{"compound": "magnesium zirconium nitride MgZrN2", "space_group": "#62", "method": "HSE06", "calculated energy band gap [eV]": 2.43}
{"compound": "Mg4InGaSb2N8", "space_group": "Pm", "method": "LDA", "calculated energy band gap [eV]": 1.31}